Relaxed structures from a DFT study of Cl on C's site at the Si core of the basal 30° Shockley partial in SiC (P63mc)

They can include metastable forms and reference structures, such as a clean host or a free molecule. Learned potentials proposed many of the starting structures, and made any amorphous part.

The defect in the dipole's cell (C447ClSi448, charge +1), relaxed in r2SCAN:
896
Lattice="19.1785 -20.1684 -0.681 18.2296 20.1684 0.7312 0 0 12.3107" pbc="T T T"
Si 11.865 0.264 0.04
C 19.046 -2.833 0.134
Si 20.81 -2.197 0.095
C 15.386 -0.33 0.073
C 17.276 -17.955 0.204
Si 20.839 -17.333 0.204
C 20.892 -5.353 0.224
Si 19.096 -4.729 0.213
C 24.431 -2.806 0.161
Si 15.478 -2.219 0.179
C 15.554 -15.433 0.29
C 20.888 -15.443 0.254
Si 19.115 -14.809 0.264
C 19.14 -12.914 0.291
C 24.501 -12.931 0.318
Si 15.585 -12.287 0.323
Si 20.924 -12.292 0.293
C 15.591 -10.404 0.321
C 20.93 -10.4 0.301
Si 17.366 -9.773 0.298
Si 22.71 -9.768 0.325
C 12.032 -7.892 0.35
C 17.357 -7.881 0.276
C 22.703 -7.862 0.315
Si 15.578 -7.262 0.291
Si 20.911 -7.246 0.275
C 15.555 -5.377 0.26
Si 13.775 -4.756 0.303
Si 24.46 -4.712 0.273
C 13.733 -2.863 0.266
Si 10.247 -2.319 0.333
C 13.806 -12.903 0.361
C 10.257 -10.389 0.421
C 26.288 -10.413 0.399
Si 12.036 -9.773 0.37
Si 10.252 -7.285 0.412
Si 26.275 -7.273 0.428
C 10.248 -5.414 0.416
C 26.275 -5.335 0.407
Si 28.074 -9.79 0.468
C 28.071 -7.872 0.501
Si 8.479 -4.785 0.493
C 8.486 -2.907 0.534
Si 26.086 -2.042 0.472
C 31.69 -5.358 0.627
Si 29.922 -4.724 0.599
Si 8.667 0.246 0.592
C 3.226 -2.845 0.675
C 30.015 -2.819 0.724
Si 5.003 -2.222 0.655
Si 31.844 -2.187 0.766
C 5.077 -0.328 0.753
Si 3.331 0.312 0.785
C 31.908 -0.293 0.871
Si 35.438 0.324 0.858
C 3.428 2.202 0.88
Si 7.051 2.785 0.942
Si 30.181 0.371 0.961
C 8.848 2.113 0.99
C 30.213 2.252 1.036
Si 33.748 2.85 0.974
C 7.09 4.683 1.001
Si 5.303 5.334 0.969
Si 7.112 7.849 1.049
Si 28.484 2.977 1.136
Si 10.698 5.292 1.125
Si 32.02 5.378 1.07
C 10.691 7.207 1.132
C 28.492 4.828 1.152
Si 26.711 5.428 1.222
C 26.709 7.301 1.219
Si 12.475 7.845 1.213
Si 28.488 7.908 1.163
C 12.469 9.748 1.229
Si 24.927 10.402 1.221
C 24.931 12.281 1.219
C 24.994 2.265 1.287
Si 12.521 2.784 1.349
Si 23.211 2.874 1.343
C 12.496 4.682 1.258
C 17.862 4.727 1.348
C 23.18 4.757 1.303
Si 16.074 5.349 1.322
Si 21.4 5.377 1.328
C 16.052 7.245 1.284
C 21.383 7.267 1.302
Si 17.828 7.875 1.302
Si 23.153 7.9 1.274
C 17.821 9.764 1.295
C 23.15 9.778 1.26
Si 14.255 10.383 1.271
Si 19.6 10.399 1.291
C 14.263 12.286 1.297
C 19.609 12.292 1.303
Si 12.487 12.91 1.271
Si 17.836 12.913 1.317
Si 23.162 12.909 1.269
C 23.178 14.792 1.303
Si 21.417 15.431 1.343
Si 25.05 0.384 1.414
C 14.336 2.189 1.413
C 19.697 2.218 1.402
Si 17.909 2.839 1.41
C 17.864 14.803 1.354
Si 16.099 15.436 1.363
C 16.158 17.332 1.437
Si 17.944 17.964 1.439
C 18.045 -0.321 1.549
C 23.329 -0.292 1.486
Si 19.789 0.324 1.501
C 18.015 19.86 1.511
Si 14.444 0.298 1.588
C 19.936 -17.959 1.73
C 16.379 -2.847 1.713
C 21.708 -2.824 1.665
Si 18.13 -2.209 1.658
Si 23.461 -2.176 1.667
C 12.657 -0.352 1.686
Si 18.173 -17.327 1.75
C 18.217 -15.439 1.799
Si 16.449 -14.803 1.828
Si 21.793 -14.817 1.802
C 21.818 -12.918 1.83
Si 18.251 -12.29 1.834
C 18.258 -10.403 1.836
Si 20.035 -9.77 1.835
C 14.692 -7.881 1.839
C 20.025 -7.874 1.815
Si 18.241 -7.255 1.806
C 18.217 -5.367 1.763
C 23.576 -5.338 1.81
Si 16.432 -4.74 1.779
Si 21.767 -4.722 1.759
Si 12.821 -2.234 1.799
C 16.471 -12.912 1.854
Si 12.924 -12.273 1.91
Si 23.605 -12.299 1.854
C 12.927 -10.397 1.901
C 23.607 -10.401 1.871
Si 14.701 -9.771 1.862
Si 25.39 -9.775 1.931
Si 12.911 -7.266 1.876
Si 23.587 -7.238 1.864
C 12.89 -5.38 1.859
Si 11.111 -4.758 1.938
C 11.062 -2.832 1.946
C 27.207 -2.72 1.894
Si 9.365 -9.772 1.968
C 9.363 -7.898 1.957
C 25.38 -7.859 1.951
Si 7.591 -7.275 2.018
C 7.599 -5.4 2.043
Si 27.196 -4.669 1.959
Si 28.97 -7.235 2.063
C 28.979 -5.317 2.09
Si 5.842 -4.75 2.107
Si 7.666 -2.26 2.117
Si 32.597 -4.729 2.2
C 5.879 -2.856 2.167
Si 2.36 -2.208 2.227
Si 29.069 -2.141 2.23
C 7.827 -0.368 2.195
C 32.663 -2.831 2.296
Si 34.463 -2.2 2.307
C 2.427 -0.314 2.303
Si 0.677 0.32 2.33
Si 6.028 0.286 2.281
C 34.537 -0.305 2.39
Si 32.785 0.336 2.436
Si 27.632 0.559 2.354
C 6.127 2.174 2.449
Si 4.346 2.818 2.436
C 29.278 -0.28 2.482
C 32.852 2.223 2.51
C 4.395 4.712 2.493
Si 9.78 2.724 2.62
Si 31.101 2.87 2.58
C 9.791 4.644 2.629
C 31.127 4.753 2.615
Si 8.001 5.305 2.564
C 8.009 7.218 2.593
C 27.614 2.376 2.694
Si 29.371 5.423 2.686
C 29.377 7.298 2.695
Si 9.794 7.842 2.663
C 9.789 9.75 2.696
Si 25.845 2.945 2.796
C 25.827 4.808 2.776
Si 13.393 5.326 2.799
Si 24.05 5.408 2.827
C 13.376 7.229 2.766
C 18.719 7.257 2.846
C 24.042 7.288 2.81
Si 15.155 7.863 2.813
Si 20.492 7.888 2.839
Si 25.818 7.909 2.765
C 15.147 9.757 2.815
C 20.487 9.772 2.827
C 25.816 9.78 2.751
Si 11.573 10.385 2.76
Si 16.93 10.392 2.833
Si 22.264 10.404 2.805
C 11.573 12.298 2.792
C 22.271 12.291 2.81
Si 15.162 12.911 2.847
Si 20.501 12.915 2.842
C 11.605 2.134 2.892
C 22.341 2.24 2.897
Si 15.234 2.824 2.94
Si 20.562 2.855 2.928
C 15.188 4.713 2.862
C 20.521 4.741 2.878
Si 18.739 5.364 2.879
C 16.938 12.29 2.851
C 15.189 14.805 2.885
C 20.524 14.801 2.877
Si 18.761 15.435 2.902
C 26.032 -0.239 2.953
Si 22.409 0.348 3.003
C 17.031 2.207 2.959
C 18.81 17.329 2.965
C 15.394 -0.335 3.116
C 20.671 -0.308 3.054
Si 17.137 0.312 3.067
C 19.015 -2.836 3.208
C 24.42 -2.785 3.227
Si 15.479 -2.223 3.242
Si 20.763 -2.197 3.171
C 17.276 -17.955 3.281
Si 20.841 -17.333 3.279
C 20.889 -15.442 3.332
Si 19.116 -14.809 3.342
C 15.557 -5.377 3.334
C 20.882 -5.359 3.3
Si 19.088 -4.73 3.289
C 13.734 -2.868 3.322
Si 11.788 0.253 3.289
C 15.555 -15.432 3.367
C 13.806 -12.902 3.438
C 19.14 -12.914 3.369
C 24.5 -12.925 3.396
Si 15.585 -12.287 3.399
Si 20.924 -12.292 3.37
C 15.591 -10.404 3.396
C 20.929 -10.401 3.378
Si 12.037 -9.772 3.446
Si 17.366 -9.773 3.375
Si 22.708 -9.77 3.402
C 12.033 -7.892 3.427
C 17.358 -7.88 3.352
C 22.697 -7.87 3.392
Si 15.578 -7.261 3.368
Si 20.908 -7.25 3.353
Si 13.777 -4.758 3.375
Si 24.463 -4.692 3.354
Si 26.205 -2.101 3.356
C 10.257 -10.387 3.499
C 26.289 -10.406 3.476
Si 28.071 -9.772 3.545
Si 10.253 -7.286 3.48
Si 26.283 -7.209 3.5
C 10.247 -5.416 3.487
C 26.277 -5.287 3.476
C 28.066 -7.853 3.579
Si 8.477 -4.791 3.583
C 8.474 -2.918 3.646
Si 10.226 -2.317 3.594
C 31.673 -5.348 3.708
Si 29.893 -4.696 3.68
C 3.228 -2.845 3.747
Si 5.006 -2.222 3.724
C 29.918 -2.798 3.775
Si 31.754 -2.184 3.832
C 5.087 -0.327 3.796
Si 3.335 0.312 3.842
Si 8.593 0.261 3.841
Si 35.437 0.324 3.937
C 31.866 -0.291 3.96
Si 30.109 0.355 4.038
C 3.431 2.202 3.955
Si 7.037 2.801 4.027
Si 5.3 5.34 4.048
C 8.812 2.137 4.087
C 30.203 2.242 4.116
Si 33.747 2.85 4.052
C 7.082 4.693 4.08
Si 32.021 5.378 4.148
Si 7.112 7.855 4.127
C 10.216 -0.508 4.156
Si 28.472 2.937 4.222
C 28.485 4.809 4.233
Si 10.699 5.293 4.2
C 10.691 7.209 4.208
Si 28.488 7.912 4.242
C 24.973 2.31 4.34
C 12.501 4.686 4.329
Si 26.712 5.428 4.302
C 26.71 7.303 4.297
Si 12.474 7.849 4.29
C 12.466 9.753 4.306
C 23.15 9.78 4.338
Si 14.252 10.387 4.348
Si 24.928 10.403 4.299
C 24.931 12.283 4.296
Si 23.162 12.91 4.344
Si 25.051 0.439 4.419
Si 12.535 2.794 4.421
Si 23.201 2.892 4.413
C 17.859 4.727 4.426
C 23.171 4.772 4.379
Si 16.072 5.348 4.401
Si 21.395 5.384 4.405
C 16.051 7.245 4.362
C 21.38 7.272 4.379
Si 17.827 7.876 4.38
Si 23.151 7.903 4.352
C 17.82 9.765 4.372
Si 19.599 10.4 4.369
C 14.256 12.291 4.374
C 19.608 12.293 4.38
Si 12.475 12.921 4.35
Si 17.835 12.914 4.394
C 17.863 14.803 4.431
C 23.179 14.792 4.375
Si 16.096 15.436 4.439
Si 21.417 15.431 4.419
C 23.319 -0.277 4.528
C 14.354 2.191 4.485
C 19.693 2.22 4.483
Si 17.906 2.838 4.489
C 16.154 17.331 4.509
Si 17.941 17.964 4.515
C 18.024 -0.319 4.632
Si 19.774 0.325 4.584
C 18.014 19.859 4.589
C 21.655 -2.821 4.712
Si 18.117 -2.209 4.739
Si 23.401 -2.174 4.679
C 12.843 -0.367 4.743
Si 14.531 0.297 4.651
C 19.939 -17.959 4.807
Si 18.174 -17.328 4.827
C 18.212 -5.365 4.842
Si 21.76 -4.718 4.829
C 16.364 -2.843 4.795
C 18.218 -15.439 4.876
Si 16.449 -14.803 4.905
Si 21.791 -14.812 4.88
C 16.47 -12.911 4.932
C 21.817 -12.914 4.908
Si 18.251 -12.29 4.912
Si 23.606 -12.297 4.932
C 18.256 -10.402 4.914
C 23.609 -10.398 4.95
Si 14.706 -9.776 4.94
Si 20.034 -9.771 4.913
C 14.704 -7.894 4.917
C 20.023 -7.874 4.894
Si 18.239 -7.254 4.885
Si 23.587 -7.238 4.933
C 12.925 -5.419 4.937
C 23.563 -5.35 4.875
Si 16.426 -4.738 4.858
Si 12.868 -2.262 4.873
Si 12.924 -12.271 4.986
C 12.928 -10.395 4.979
Si 9.366 -9.768 5.047
Si 25.392 -9.761 5.004
C 9.366 -7.89 5.035
C 25.385 -7.844 5.019
Si 12.928 -7.286 4.954
Si 11.152 -4.838 5.013
C 11.164 -3.009 5.016
C 27.136 -2.691 5.015
Si 7.59 -7.277 5.098
Si 28.962 -7.219 5.142
C 7.592 -5.405 5.124
Si 27.166 -4.629 5.06
C 28.962 -5.308 5.175
Si 5.832 -4.756 5.185
C 5.847 -2.87 5.247
Si 7.604 -2.252 5.199
Si 32.596 -4.725 5.269
C 32.654 -2.829 5.343
Si 2.366 -2.209 5.303
Si 28.995 -2.143 5.331
C 7.616 -0.358 5.296
Si 34.451 -2.2 5.369
C 2.446 -0.313 5.378
Si 0.686 0.319 5.406
Si 5.931 0.302 5.372
C 29.162 -0.26 5.542
C 34.536 -0.305 5.46
Si 32.784 0.334 5.496
C 6.103 2.188 5.529
Si 4.336 2.831 5.516
C 32.851 2.222 5.584
Si 31.098 2.866 5.647
C 4.389 4.72 5.571
Si 8.003 5.306 5.641
Si 9.799 2.737 5.687
C 9.796 4.651 5.705
C 31.127 4.753 5.691
C 8.009 7.219 5.669
Si 9.794 7.845 5.738
C 27.583 2.384 5.764
Si 29.372 5.426 5.755
C 13.375 7.226 5.842
C 29.377 7.3 5.77
Si 25.817 7.91 5.844
C 9.788 9.754 5.77
C 25.817 9.783 5.829
Si 11.57 10.39 5.837
C 10.243 -0.516 5.896
C 25.871 -0.152 5.935
Si 25.825 2.951 5.865
C 15.187 4.712 5.943
C 25.819 4.815 5.855
Si 13.392 5.323 5.879
Si 24.045 5.413 5.904
C 18.719 7.257 5.923
C 24.04 7.293 5.887
Si 15.154 7.863 5.89
Si 20.491 7.89 5.917
C 15.146 9.757 5.89
C 20.487 9.774 5.905
Si 16.929 10.393 5.91
Si 22.264 10.405 5.883
C 11.568 12.303 5.872
C 16.938 12.29 5.927
C 22.272 12.293 5.888
Si 15.161 12.912 5.922
Si 20.501 12.915 5.919
C 11.636 2.153 5.952
C 17.03 2.207 6.043
C 22.347 2.244 5.975
Si 15.23 2.822 6.021
Si 20.565 2.855 6.006
C 20.521 4.742 5.955
Si 18.74 5.364 5.957
C 15.189 14.806 5.96
C 20.525 14.802 5.954
Si 18.761 15.436 5.978
C 18.812 17.33 6.04
C 20.681 -0.307 6.131
Si 22.424 0.349 6.067
Si 27.569 0.561 6.115
C 24.237 -2.82 6.204
Si 20.767 -2.197 6.246
C 15.387 -0.33 6.23
Si 11.866 0.264 6.196
Si 17.135 0.312 6.169
C 19.016 -2.834 6.288
Si 15.48 -2.219 6.337
Si 25.908 -1.984 6.282
C 17.275 -17.955 6.357
Si 20.839 -17.332 6.358
C 15.554 -15.432 6.444
C 20.888 -15.442 6.409
Si 19.115 -14.809 6.419
C 19.14 -12.914 6.447
Si 20.924 -12.292 6.448
C 17.358 -7.88 6.432
Si 15.578 -7.261 6.447
Si 20.909 -7.247 6.43
C 15.557 -5.376 6.417
C 20.882 -5.356 6.378
Si 19.089 -4.729 6.368
Si 24.44 -4.693 6.412
C 13.734 -2.863 6.423
C 13.805 -12.902 6.516
C 24.501 -12.929 6.473
Si 15.585 -12.287 6.478
C 15.591 -10.403 6.476
C 20.928 -10.4 6.456
C 26.288 -10.409 6.548
Si 12.036 -9.773 6.526
Si 17.367 -9.772 6.454
Si 22.708 -9.768 6.479
C 12.032 -7.892 6.506
C 22.697 -7.868 6.468
Si 13.777 -4.756 6.459
Si 10.248 -2.319 6.489
C 10.257 -10.389 6.577
Si 28.069 -9.772 6.62
Si 10.253 -7.285 6.568
Si 26.279 -7.197 6.575
C 10.249 -5.414 6.572
C 26.267 -5.273 6.579
Si 8.48 -4.785 6.649
C 28.064 -7.855 6.658
Si 29.91 -4.702 6.746
C 8.486 -2.907 6.69
Si 8.668 0.246 6.747
C 31.689 -5.355 6.783
C 3.227 -2.845 6.83
C 29.975 -2.804 6.84
Si 5.003 -2.222 6.81
Si 31.777 -2.192 6.886
C 5.077 -0.328 6.908
Si 3.331 0.312 6.94
C 31.888 -0.296 7.018
Si 35.434 0.324 7.008
C 3.428 2.203 7.035
Si 30.143 0.341 7.09
C 8.848 2.113 7.145
Si 7.051 2.785 7.097
Si 33.746 2.85 7.124
Si 5.303 5.335 7.124
C 30.201 2.241 7.186
C 7.09 4.683 7.155
Si 32.019 5.378 7.223
Si 7.112 7.854 7.202
Si 28.478 2.978 7.284
C 28.49 4.831 7.308
Si 10.697 5.293 7.28
C 10.691 7.208 7.285
Si 28.487 7.908 7.32
C 24.973 2.308 7.433
C 12.496 4.682 7.413
Si 26.708 5.427 7.379
C 16.052 7.245 7.439
C 26.708 7.302 7.376
Si 12.474 7.847 7.365
Si 23.152 7.902 7.431
C 12.469 9.748 7.379
C 17.82 9.765 7.449
C 23.15 9.779 7.416
Si 14.254 10.385 7.425
Si 19.599 10.4 7.447
Si 24.927 10.402 7.377
C 24.931 12.281 7.375
Si 12.483 12.917 7.425
Si 23.162 12.909 7.424
Si 25.029 0.432 7.514
Si 12.521 2.784 7.505
Si 23.204 2.892 7.496
C 17.862 4.727 7.504
C 23.171 4.771 7.458
Si 16.074 5.349 7.478
Si 21.395 5.383 7.483
C 21.38 7.272 7.457
Si 17.828 7.876 7.457
C 14.262 12.287 7.45
C 19.609 12.292 7.458
Si 17.835 12.913 7.471
C 17.862 14.803 7.507
C 23.178 14.792 7.458
Si 16.095 15.436 7.513
Si 21.417 15.431 7.498
C 23.316 -0.286 7.625
C 14.337 2.189 7.569
C 19.7 2.219 7.562
Si 17.911 2.839 7.567
C 16.15 17.332 7.577
Si 17.938 17.964 7.587
Si 23.402 -2.185 7.749
C 18.049 -0.32 7.712
Si 14.446 0.298 7.745
Si 19.793 0.325 7.664
C 18.012 19.859 7.663
C 21.658 -2.823 7.809
Si 18.133 -2.209 7.824
C 12.658 -0.352 7.842
C 19.935 -17.959 7.884
Si 18.172 -17.327 7.903
C 18.218 -5.365 7.923
Si 16.433 -4.739 7.938
Si 21.758 -4.718 7.911
C 16.381 -2.846 7.876
C 18.217 -15.439 7.953
Si 16.449 -14.803 7.982
Si 21.793 -14.817 7.957
C 16.471 -12.912 8.009
C 21.817 -12.918 7.986
Si 18.251 -12.29 7.99
Si 23.604 -12.3 8.009
C 18.258 -10.402 7.992
C 23.605 -10.402 8.026
Si 14.701 -9.771 8.018
Si 20.035 -9.769 7.991
C 14.692 -7.881 7.995
C 20.026 -7.872 7.973
Si 12.911 -7.266 8.032
Si 18.242 -7.253 7.964
Si 23.584 -7.238 8.01
C 12.891 -5.38 8.015
C 23.563 -5.344 7.957
Si 12.823 -2.234 7.956
Si 12.924 -12.273 8.065
C 12.927 -10.397 8.057
Si 9.364 -9.773 8.124
Si 25.388 -9.776 8.074
C 9.363 -7.898 8.112
C 25.376 -7.865 8.085
Si 11.111 -4.758 8.094
C 11.064 -2.832 8.102
Si 7.591 -7.275 8.174
Si 28.993 -7.255 8.212
C 7.599 -5.401 8.199
Si 27.274 -4.681 8.158
C 29.033 -5.375 8.252
Si 5.842 -4.75 8.262
Si 32.604 -4.73 8.343
C 5.879 -2.856 8.322
Si 7.666 -2.259 8.272
C 27.509 -2.928 8.441
C 32.671 -2.83 8.418
Si 2.357 -2.209 8.38
Si 29.136 -2.191 8.432
Si 34.464 -2.201 8.444
C 7.827 -0.368 8.351
Si 6.028 0.286 8.436
C 2.426 -0.314 8.457
C 34.537 -0.305 8.538
Si 0.676 0.32 8.483
Si 27.639 0.548 8.465
Si 25.999 -1.987 8.59
C 29.28 -0.296 8.646
Si 32.784 0.336 8.571
C 6.127 2.174 8.604
Si 4.346 2.818 8.591
C 4.395 4.712 8.647
C 32.851 2.223 8.66
Si 31.099 2.869 8.719
Si 8.001 5.305 8.719
C 8.008 7.217 8.746
C 27.619 2.367 8.841
Si 9.78 2.725 8.775
C 9.791 4.643 8.783
C 31.127 4.754 8.767
Si 29.37 5.421 8.84
Si 9.794 7.841 8.814
C 9.791 9.748 8.845
C 25.827 4.796 8.937
C 13.376 7.227 8.919
C 29.376 7.296 8.851
Si 25.817 7.907 8.922
C 25.816 9.779 8.908
Si 11.58 10.376 8.913
C 11.59 12.278 8.949
C 26.022 -0.18 9.039
C 11.605 2.135 9.047
Si 25.847 2.925 8.952
C 15.189 4.713 9.018
C 20.524 4.739 9.034
Si 13.394 5.325 8.954
Si 18.742 5.362 9.036
Si 24.052 5.403 8.983
C 18.72 7.256 9.002
C 24.043 7.286 8.966
Si 15.156 7.862 8.967
Si 20.492 7.887 8.996
C 15.148 9.755 8.968
C 20.487 9.772 8.984
Si 16.93 10.392 8.988
Si 22.264 10.404 8.961
C 16.94 12.288 9.005
C 22.271 12.291 8.966
Si 15.165 12.909 8.999
Si 20.501 12.915 8.997
C 15.194 14.803 9.039
C 20.523 14.801 9.032
C 17.033 2.207 9.116
C 22.352 2.236 9.057
Si 15.235 2.823 9.096
Si 20.57 2.852 9.087
Si 18.759 15.435 9.055
C 18.806 17.329 9.116
C 20.691 -0.307 9.221
Si 17.14 0.312 9.227
Si 22.436 0.341 9.157
C 24.411 -2.795 9.287
Si 20.791 -2.195 9.341
C 15.397 -0.334 9.275
C 17.275 -17.955 9.435
Si 20.84 -17.333 9.434
C 19.033 -2.833 9.38
Si 15.482 -2.222 9.402
Si 11.787 0.254 9.444
C 15.555 -15.433 9.521
C 20.889 -15.443 9.487
Si 19.115 -14.809 9.496
C 19.14 -12.914 9.524
Si 20.924 -12.292 9.525
C 20.93 -10.4 9.534
Si 17.367 -9.772 9.53
C 17.359 -7.88 9.508
Si 15.579 -7.261 9.524
Si 20.91 -7.246 9.511
C 15.558 -5.377 9.492
C 20.887 -5.354 9.463
Si 13.778 -4.758 9.532
Si 19.093 -4.728 9.451
Si 24.472 -4.695 9.475
C 13.736 -2.867 9.48
C 13.807 -12.903 9.593
C 24.498 -12.928 9.551
Si 15.585 -12.287 9.554
C 15.591 -10.404 9.551
C 26.286 -10.413 9.627
Si 12.036 -9.773 9.602
Si 22.71 -9.769 9.558
C 12.032 -7.893 9.583
C 22.701 -7.864 9.55
Si 10.252 -7.286 9.635
Si 26.271 -7.28 9.634
C 10.247 -5.416 9.642
C 26.272 -5.373 9.621
C 10.256 -10.389 9.655
Si 28.074 -9.792 9.696
C 28.073 -7.881 9.73
Si 8.476 -4.791 9.738
Si 10.226 -2.317 9.749
Si 29.934 -4.723 9.814
C 8.473 -2.918 9.801
C 31.702 -5.363 9.867
C 3.226 -2.844 9.901
Si 5.004 -2.222 9.879
C 30.074 -2.814 9.961
Si 31.857 -2.183 9.981
C 5.086 -0.327 9.951
Si 3.334 0.312 9.997
Si 8.592 0.261 9.996
C 31.892 -0.287 10.114
Si 35.438 0.324 10.087
C 3.43 2.201 10.11
Si 30.138 0.38 10.156
C 8.812 2.138 10.242
Si 7.037 2.8 10.182
Si 33.747 2.85 10.202
C 7.082 4.693 10.235
Si 5.3 5.339 10.202
C 10.215 -0.508 10.311
C 30.213 2.251 10.268
Si 32.021 5.378 10.3
Si 7.11 7.85 10.279
Si 28.475 2.927 10.366
C 28.486 4.8 10.39
Si 10.699 5.292 10.354
C 10.691 7.207 10.361
Si 12.476 7.842 10.444
Si 28.487 7.909 10.398
C 25.004 2.249 10.518
C 12.502 4.686 10.484
C 23.183 4.752 10.536
Si 26.712 5.419 10.457
C 16.052 7.244 10.517
C 21.384 7.265 10.534
C 26.71 7.296 10.454
Si 17.828 7.875 10.535
Si 23.154 7.899 10.508
C 12.472 9.742 10.46
C 17.821 9.764 10.527
C 23.151 9.777 10.494
Si 14.257 10.381 10.503
Si 19.6 10.399 10.525
Si 24.927 10.402 10.454
C 14.268 12.283 10.53
C 19.609 12.292 10.536
C 24.931 12.282 10.451
Si 12.493 12.907 10.498
Si 17.836 12.912 10.549
Si 23.162 12.91 10.5
C 23.178 14.792 10.531
Si 25.122 0.348 10.592
C 14.353 2.191 10.64
C 19.698 2.217 10.64
Si 12.534 2.794 10.576
Si 17.909 2.837 10.645
Si 23.225 2.865 10.575
C 17.861 4.725 10.582
Si 16.073 5.347 10.556
Si 21.403 5.374 10.561
C 17.864 14.802 10.586
Si 16.099 15.435 10.592
Si 21.416 15.431 10.574
C 23.37 -0.291 10.697
Si 19.786 0.323 10.742
C 16.154 17.332 10.659
Si 17.941 17.964 10.667
C 18.014 19.859 10.743
Si 23.527 -2.168 10.832
C 18.033 -0.318 10.791
Si 14.53 0.297 10.806
C 21.747 -2.816 10.889
Si 18.129 -2.207 10.902
C 12.842 -0.367 10.898
C 19.938 -17.96 10.962
Si 18.173 -17.328 10.982
C 18.217 -15.439 11.032
Si 21.789 -14.814 11.035
Si 18.24 -7.254 11.041
C 18.215 -5.365 11.001
C 23.586 -5.326 11.034
Si 16.428 -4.738 11.016
Si 21.777 -4.713 10.988
C 16.372 -2.842 10.954
Si 12.867 -2.261 11.028
Si 16.449 -14.804 11.06
C 16.47 -12.912 11.087
C 21.815 -12.917 11.064
Si 12.924 -12.273 11.142
Si 18.251 -12.29 11.067
Si 23.603 -12.302 11.088
C 12.928 -10.397 11.134
C 18.257 -10.402 11.07
C 23.605 -10.405 11.105
Si 14.706 -9.777 11.095
Si 20.035 -9.77 11.069
C 14.703 -7.895 11.072
C 20.025 -7.873 11.051
Si 12.928 -7.286 11.11
Si 23.593 -7.236 11.09
C 12.924 -5.419 11.092
Cl 27.243 -2.732 11.103
Si 9.366 -9.769 11.202
Si 25.388 -9.784 11.16
C 9.365 -7.89 11.19
C 25.382 -7.875 11.176
Si 27.192 -5.015 11.174
Si 11.151 -4.838 11.168
C 11.163 -3.009 11.17
Si 7.589 -7.277 11.253
Si 28.99 -7.287 11.288
C 7.591 -5.405 11.279
C 29.001 -5.355 11.321
Si 5.832 -4.756 11.34
Si 32.614 -4.731 11.426
C 5.846 -2.87 11.402
Si 7.603 -2.251 11.354
C 32.695 -2.83 11.521
Si 2.365 -2.209 11.459
Si 34.48 -2.2 11.536
Si 29.442 -2.056 11.504
C 7.615 -0.358 11.451
C 2.445 -0.313 11.534
Si 5.931 0.302 11.528
C 34.547 -0.305 11.618
Si 0.685 0.318 11.561
C 29.229 -0.244 11.707
Si 32.801 0.341 11.651
C 6.102 2.188 11.684
C 32.857 2.225 11.741
Si 4.335 2.83 11.671
C 4.388 4.719 11.726
Si 9.799 2.737 11.842
Si 31.107 2.873 11.801
C 31.129 4.755 11.846
Si 8.003 5.305 11.796
C 8.008 7.217 11.825
C 27.602 2.357 11.922
C 9.796 4.65 11.86
Si 29.373 5.423 11.909
C 29.378 7.297 11.925
Si 9.795 7.837 11.894
C 9.792 9.744 11.927
Si 25.84 2.926 12.025
C 25.825 4.794 12.014
Si 13.392 5.322 12.035
C 13.375 7.225 12
C 24.043 7.284 12.043
Si 15.155 7.861 12.046
Si 25.818 7.908 11.998
C 15.148 9.755 12.047
C 25.817 9.781 11.984
Si 11.58 10.372 11.991
Si 22.264 10.404 12.038
C 11.589 12.282 12.024
C 22.272 12.292 12.043
C 10.242 -0.516 12.05
C 11.636 2.153 12.107
C 22.357 2.229 12.132
C 15.187 4.712 12.098
C 20.527 4.737 12.111
Si 18.743 5.361 12.112
Si 24.052 5.401 12.06
C 18.721 7.255 12.079
Si 20.494 7.885 12.072
C 20.488 9.771 12.061
Si 16.931 10.391 12.066
C 16.941 12.287 12.084
Si 15.167 12.908 12.078
Si 20.502 12.915 12.075
C 15.199 14.802 12.119
C 20.525 14.802 12.11
Si 18.761 15.435 12.134
C 25.965 -0.287 12.178
Si 22.449 0.336 12.226
C 17.028 2.207 12.196
Si 15.23 2.822 12.176
Si 20.572 2.849 12.161
C 18.81 17.331 12.196
C 20.701 -0.31 12.288
Si 17.133 0.313 12.322
Si 27.611 0.548 12.308
